| Compound | System | Method | Remark | Quadrupole coupling C_Q of ¹¹⁵In [MHz] |
|---|---|---|---|---|
| a-InGaZnO4 model prepared by cooling at 270 K/ps | In atom (bonded to 5 O at 2.08 to 2.18 Å), undefected host, quenched structure no. 5 | LAK on r2SCAN geometries | such values missed their lab check, which had only other elements; a learned potential made the glass | 218 |